DFT results

## clean Mo(110), surface Mo atom (bonded to 10 Mo, and to 2 Si of the adsorbate; level with the adsorbate-free surface's top heavy atom) beside reacted Si2Cl6 (split into 2 × ClSi (on Mo) and 4 × Cl (on Mo)), coverage 0.89 per nm²
PBEsol ΔSCF on r2SCAN+rVV10 geometries results
remark: its lab check passed, but had no case like this; other products may be lower
binding energy E_b of the molybdenum 3d5/2 level with respect to the Fermi energy after calibration to one experimental line: 227.59 eV
Mo 3d5/2 BE shift from the substrate signal: -0.30 eV